{"formula": "the gas-phase dissociative ionization e⁻ + PMe2(NHMe) → PMe2⁺ + NHMe + 2 e⁻", "xc": "ωB97M-V//ωB97X-D3(BJ)", "remark": "not checked against measurements", "thermochemical threshold energy at 0 K [eV]": 11.01}
{"formula": "O interstitial in amorphous Ga-Zn-O (Ga:Zn = 1:1)", "case": "peroxide site, bond lengths at q = 0: O–Zn 1.96 and 1.98 Å on one end, O–Ga 1.91 Å and O–Zn 2.17 Å on the other, EF = EC, μ_O = ½E(O2)", "xc": "hybrid DFT (HSE06)", "remark": "a learned potential made the glass; not checked against measurements, and a related check on crystals missed; one site in one model", "formation energy (charge 0) [eV]": 0.94, "formation energy (charge -2) [eV]": -1.67}
{"formula": "AlCu(100)", "sg": "#12", "case": "outer planes as cut: AlCu/Cu/Al/Al at depths of 0.0/1.1/1.2/1.5 Å, axes: 12.1 × 4.1 × 6.9 Å", "xc": "optB88-vdW//rev-vdW-DF2", "remark": "not checked against measurements", "work function [eV]": 4.52}
{"formula": "F/NH-terminated β-Si3N4(0001) surface (6.0 F and 6.0 NH per nm²) after replacement of 0.7 N atoms per nm² with 3 F each", "case": "reaction N(surface) + 3 HF(g) → 3 F(surface) + NH3(g), surface unit cell of 1.50 nm²", "xc": "r2SCAN+rVV10", "remark": "not checked against measurements; a rebuilt layer, which a real surface needn't reach", "mean reaction energy (from zero up to this coverage) [eV]": -2.65}